Simulation summary

We ran r2SCAN on rhombohedral Ag2Pt3 [R-3m] and found that its ε″ (interband, 0.5 eV) is 65, its ε″ (interband, 0.75 eV) is 54, its ε″ (interband, 1 eV) is 40, its ε″ (interband, 1.25 eV) is 31, its ε″ (interband, 1.5 eV) is 24 and its ε″ (interband, 2 eV) is 14.
We ran r2SCAN on Zr4GaC2P [P-6m2] and found that its ε″ (interband, 0.5 eV) is 13, its ε″ (interband, 0.75 eV) is 18, its ε″ (interband, 1 eV) is 20, its ε″ (interband, 1.25 eV) is 20, its ε″ (interband, 1.5 eV) is 20 and its ε″ (interband, 2 eV) is 15.
We ran r2SCAN on tetragonal NiLaC [P4_2/mmc] and found that its ε″ (interband, 0.5 eV) is 11, its ε″ (interband, 0.75 eV) is 21, its ε″ (interband, 1 eV) is 27, its ε″ (interband, 1.25 eV) is 18, its ε″ (interband, 1.5 eV) is 15 and its ε″ (interband, 2 eV) is 12.
When orthorhombic Pt4LaSi [Cmcm] is calculated with r2SCAN, the ε″ (interband, 0.5 eV) is 43, the ε″ (interband, 0.75 eV) is 49, the ε″ (interband, 1 eV) is 44, the ε″ (interband, 1.25 eV) is 34, the ε″ (interband, 1.5 eV) is 27 and the ε″ (interband, 2 eV) is 23.
We ran r2SCAN on monoclinic Al3Cu2La2 [C2/m] and found that its ε″ (interband, 0.5 eV) is 76, its ε″ (interband, 0.75 eV) is 44, its ε″ (interband, 1 eV) is 34, its ε″ (interband, 1.25 eV) is 30, its ε″ (interband, 1.5 eV) is 25 and its ε″ (interband, 2 eV) is 24.
When tetragonal Ru4CrTi5 [P4/mmm] is calculated with r2SCAN, the ε″ (interband, 0.5 eV) is 41, the ε″ (interband, 0.75 eV) is 25, the ε″ (interband, 1 eV) is 18, the ε″ (interband, 1.25 eV) is 18, the ε″ (interband, 1.5 eV) is 20 and the ε″ (interband, 2 eV) is 36.
We ran r2SCAN on rhombohedral PuCa4H10 [R-3m] and found that its ε″ (interband, 0.5 eV) is 1.9, its ε″ (interband, 0.75 eV) is 2.0, its ε″ (interband, 1 eV) is 1.7, its ε″ (interband, 1.25 eV) is 3.4, its ε″ (interband, 1.5 eV) is 3.5 and its ε″ (interband, 2 eV) is 1.9.
We ran r2SCAN on Sr4Pt3Ag [Pmm2] and found that its ε″ (interband, 0.5 eV) is 11, its ε″ (interband, 0.75 eV) is 8.3, its ε″ (interband, 1 eV) is 13, its ε″ (interband, 1.25 eV) is 17, its ε″ (interband, 1.5 eV) is 15 and its ε″ (interband, 2 eV) is 13.